DFT results

Ba5Ag3 [Fmmm, no. 69], neutral Ba_i center, periodic cell with 32 atoms / r2SCAN / DOS within ~0.4 eV of E_F 0.971 states/eV per atom
Ti3W5 [C2/m], neutral Ti-on-W antisite (next to 4 Ti and 4 W), 24-atom cell / TM / DOS within ~0.4 eV of E_F 1.063 states/eV per atom
CdI2-type zirconium(IV) telluride, vanadium on the Zr site, 1 out of 9 / optB88-vdW / DOS within ~0.4 eV of E_F 0.367 states/eV per atom / spin polarization P close to the Fermi level 26.10 % / total magnetization of the cell 1.788 Bohr magnetons / highest spin magnetic moment among all atomic sites 1.846 Bohr magnetons
ordered Ga0.5Al1.5NAs [P3m1, no. 156], neutral V_N center (next to 4 Al), periodic cell with 32 atoms / r2SCAN / DOS within ~0.4 eV of E_F 0.164 states/eV per atom
CuInGaTe4 [P222, no. 16] / mBEEF / DOS within ~0.4 eV of E_F 0.541 states/eV per atom
MnFe3Al4 [P4/mmm, no. 123], Ni_Fe center (site 2 of 2), 1 out of 12 / r2SCAN (remark: doubtful: the cells may be in different spin or electronic states, so their differences needn't come from the stated change) / DOS within ~0.4 eV of E_F 0.586 states/eV per atom / spin polarization P close to the Fermi level -36.46 % / total magnetization of the cell 23.68 Bohr magnetons / highest spin magnetic moment among all atomic sites 3.401 Bohr magnetons
Heusler NbRu2Al, Mg_Nb center, 1 out of 8 / LDA / DOS within ~0.4 eV of E_F 0.440 states/eV per atom
ScNi2Au [P4/mmm, no. 123], neutral V_Au center, periodic cell with 32 atoms / WC (remark: doubtful) / DOS within ~0.4 eV of E_F 0.191 states/eV per atom
Ba2IrGaN [P4/mmm], O substituting for N, 25% O / r2SCAN (remark: doubtful: the cells may differ in a second way, such as a distortion that only some of them made, so their differences needn't come from the stated change) / DOS within ~0.4 eV of E_F 0.540 states/eV per atom
SrPd2Sb [Pnma, no. 62] / MS-PBEl / DOS within ~0.4 eV of E_F 0.321 states/eV per atom
Hf3Zr2C2N3 [C2/m, no. 12], Bi_Hf center (next to 3 C and 3 N), 1 out of 9 / HSE06 / DOS within ~0.4 eV of E_F 0.191 states/eV per atom
Rh4Co6NiRu [P-1, no. 2] / PBEsol / DOS within ~0.4 eV of E_F 1.385 states/eV per atom / spin polarization P close to the Fermi level -15.13 % / Hill-averaged shear modulus G_H 128.2 GPa / Young's modulus (Voigt–Reuss–Hill average) 328.1 GPa / highest Γ-point phonon frequency of the simulation cell 280.6 cm-1 / highest spin magnetic moment among all atomic sites 1.735 Bohr magnetons